DFT results

ordered Ba1.5Sr0.5Au3 (Amm2) was studied in PET-OMAD-S (machine-learned potential), where its GH equals 13.89 GPa, its Young's modulus (Voigt–Reuss–Hill average) equals 37.26 GPa, its highest Γ-point phonon frequency of the simulation cell equals 134.4 cm^-1, its energy of mixing ΔE_mix (reference states: Ba2Au3 and Sr2Au3, both in space group Cmcm) equals 14.90 meV per atom, its VRH Poisson's ratio equals 0.341 and its longitudinal acoustic velocity (polycrystalline average) equals 2.433 km/s. Cd3Hg2SeTe4 (Imm2) was studied in MACE-MPA-0 (machine-learned potential), where its GH equals 12.65 GPa, its Young's modulus (Voigt–Reuss–Hill average) equals 33.84 GPa, its VRH Poisson's ratio equals 0.338, its longitudinal acoustic velocity (polycrystalline average) equals 2.886 km/s, its transverse wave speed cT in a polycrystalline solid equals 1.429 km/s and its Debye temperature from elastic constants equals 145.2 K. Within rVV10, TiP2O6F2 (P-3) is found to have a GH of 25.64 GPa, a Young's modulus (Voigt–Reuss–Hill average) of 59.73 GPa, an elastic tensor component C11 of 101.7 GPa, an elastic tensor component C12 of -10.95 GPa and an elastic tensor component C13 of 21.81 GPa. SrCu2SiS4 (I-42m) was studied in PBEsol, where its GH equals 21.72 GPa, its Young's modulus (Voigt–Reuss–Hill average) equals 58.71 GPa, its elastic tensor component C11 equals 118.3 GPa, its elastic tensor component C12 equals 77.88 GPa and its elastic tensor component C13 equals 58.37 GPa. Within HSE06, RbScPo2 (R-3m) is found to have a GH of 16.63 GPa, a Young's modulus (Voigt–Reuss–Hill average) of 41.63 GPa, an elastic tensor component C11 of 52.05 GPa, an elastic tensor component C12 of 15.35 GPa, an elastic tensor component C13 of 16.59 GPa and an elastic tensor component C33 of 50.15 GPa. KMnCl3 (P4/mbm) was studied in r2SCAN (remark: not the ground state), where its GH equals 18.56 GPa, its Young's modulus (Voigt–Reuss–Hill average) equals 47.76 GPa, its elastic tensor component C11 equals 55.16 GPa, its elastic tensor component C12 equals 22.61 GPa, its elastic tensor component C13 equals 28.58 GPa and its elastic tensor component C33 equals 70.01 GPa. V3SiC (Cmcm) was studied in PET-MAD-S 1.6 (machine-learned potential), where its GH equals 128.9 GPa, its Young's modulus (Voigt–Reuss–Hill average) equals 320.8 GPa, its VRH Poisson's ratio equals 0.244, its longitudinal acoustic velocity (polycrystalline average) equals 8.265 km/s, its transverse wave speed cT in a polycrystalline solid equals 4.811 km/s and its Debye temperature from elastic constants equals 704.0 K. CdHg2S3 (Cmc2_1) was studied in PET-MAD-S 1.6 (machine-learned potential), where its GH equals 13.58 GPa, its Young's modulus (Voigt–Reuss–Hill average) equals 37.69 GPa, its VRH Poisson's ratio equals 0.388, its longitudinal acoustic velocity (polycrystalline average) equals 3.373 km/s, its transverse wave speed cT in a polycrystalline solid equals 1.444 km/s and its Debye temperature from elastic constants equals 164.2 K. Ir4CoRu4 (Imm2) was studied in PET-OMat-S (machine-learned potential), where its GH equals 201.2 GPa, its Young's modulus (Voigt–Reuss–Hill average) equals 493.1 GPa, its highest Γ-point phonon frequency of the simulation cell equals 222.4 cm^-1, its energy of mixing ΔE_mix (reference states: Ir4Co5 and Ir4Ru5, both in space group I4/mmm) equals 18.45 meV per atom, its VRH Poisson's ratio equals 0.226 and its longitudinal acoustic velocity (polycrystalline average) equals 5.864 km/s. Within EAM (force field), Zr4CoPd (P4/mcc) is found to have a GH of 24.14 GPa, a Young's modulus (Voigt–Reuss–Hill average) of 68.11 GPa, an elastic tensor component C11 of 146.4 GPa, an elastic tensor component C12 of 134.0 GPa, an elastic tensor component C13 of 104.9 GPa and an elastic tensor component C33 of 166.1 GPa. Within PET-MAD-S 1.6 (machine-learned potential), Sr2PdIn2 (C2/m) is found to have a GH of 15.25 GPa, a Young's modulus (Voigt–Reuss–Hill average) of 40.40 GPa, a VRH Poisson's ratio of 0.324, a longitudinal acoustic velocity (polycrystalline average) of 3.203 km/s, a transverse wave speed cT in a polycrystalline solid of 1.633 km/s and a Debye temperature from elastic constants of 175.9 K. Within PET-OMat-S (machine-learned potential), LuNiGa2 (Cmcm) is found to have a GH of 50.91 GPa, a Young's modulus (Voigt–Reuss–Hill average) of 129.8 GPa, a VRH Poisson's ratio of 0.275, a longitudinal acoustic velocity (polycrystalline average) of 4.199 km/s, a transverse wave speed cT in a polycrystalline solid of 2.339 km/s and a Debye temperature from elastic constants of 303.7 K. Within PBEsol, Pd3CuZn (Cmcm) is found to have a GH of 54.70 GPa, a Young's modulus (Voigt–Reuss–Hill average) of 149.1 GPa, a VRH Poisson's ratio of 0.363, a longitudinal acoustic velocity (polycrystalline average) of 4.815 km/s, a transverse wave speed cT in a polycrystalline solid of 2.233 km/s and a Debye temperature from elastic constants of 313.9 K. Within MACE-MPA-0 (machine-learned potential), BaSrPtO3 (C2/m) is found to have a GH of 42.09 GPa, a Young's modulus (Voigt–Reuss–Hill average) of 109.2 GPa, a VRH Poisson's ratio of 0.297, a longitudinal acoustic velocity (polycrystalline average) of 4.368 km/s, a transverse wave speed cT in a polycrystalline solid of 2.345 km/s and a Debye temperature from elastic constants of 303.7 K. NbV2W9 (Immm) was studied in PET-OMAD-S (machine-learned potential), where its GH equals 99.84 GPa, its Young's modulus (Voigt–Reuss–Hill average) equals 266.0 GPa, its highest Γ-point phonon frequency of the simulation cell equals 263.1 cm^-1, its energy of mixing ΔE_mix (reference states: VW3 and NbW3, both in space group Fm-3m) equals 7.395 meV per atom, its VRH Poisson's ratio equals 0.332 and its longitudinal acoustic velocity (polycrystalline average) equals 4.890 km/s. Within PBEsol, MgPb3S2Se2 (R-3m) is found to have a GH of 29.29 GPa, a Young's modulus (Voigt–Reuss–Hill average) of 75.56 GPa, an elastic tensor component C11 of 90.17 GPa, an elastic tensor component C12 of 40.49 GPa, an elastic tensor component C13 of 46.49 GPa and an elastic tensor component C33 of 92.18 GPa.